At the r2SCAN+rVV10 level, a surface Si atom (bonded to 3 Si, and to In of the adsorbate; 0.4 Å below the adsorbate-free surface's top heavy atom; one of 2 alike) beside reacted InCl3 (split into In (on Si) and 3 × Cl (on Si)) on bare Si(100), with buckled dimers (p(2×2)) (coverage 0.85 per nm²) (remark: other products may be lower) shows a shortest bond length Si-Si of 2.35 Å, a longest bond length Si-Si of 2.41 Å and a bond length Si-In (to the adsorbate) of 2.70 Å.